Computed values

With hybrid DFT (HSE06), we obtain for an ordinary Si–Si bond with additional F in the vicinity of the interface of SiO2 with (001) silicon (model 2) (1.9 Å into the Si from interface 1) (remark: one site in one model; not checked against measurements) a defect passivation energy with chemical potentials set by F2 molecules (Fermi energy at Si midgap, negative if exothermic) of -3.33 eV and a passivation energy with HF, releasing 1/2 H2 (negative if exothermic, Fermi level at Si midgap) of -0.43 eV.

Calculations on substitutional C on an O site with added F near the amorphous Al2O3/amorphous InGaZnO4 interface (2.8 Å into the amorphous InGaZnO4 from interface 1) with DFT (r2SCAN) (remark: one site in one model; includes a wider rearrangement of the stack; an unsure charge correction; not checked against measurements) yield a passivation energy with respect to molecular F2 for E_F at midgap of amorphous InGaZnO4 (exothermic < 0) of -2.92 eV and a reaction energy for passivating the defect with HF and liberating 1/2 H2, Fermi level at the middle of the amorphous InGaZnO4 band gap (exothermic negative) of -0.10 eV.

Calculations on substitutional Sn on an In site with added F near the amorphous HfO2/amorphous In2O3 interface (3.0 Å into the amorphous In2O3 from interface 1) with HISS (remark: one site in one model; includes a wider rearrangement of the stack; not checked against measurements) yield a passivation energy with respect to molecular F2 for E_F at midgap of amorphous In2O3 (exothermic < 0) of -1.79 eV and a reaction energy for passivating the defect with HF and liberating 1/2 H2, Fermi level at the middle of the amorphous In2O3 band gap (exothermic negative) of 1.25 eV.